DFT results

1. KAlSi (space group P4/nmm): r2SCAN volume 24.9 Å^3/atom
2. La4O4Se3 (space group Amm2, orthorhombic): r2SCAN maximum longitudinal piezoelectric constant e33 1.22 C m⁻², maximum thickness-extensional electromechanical coupling coefficient k_t² 5.3 %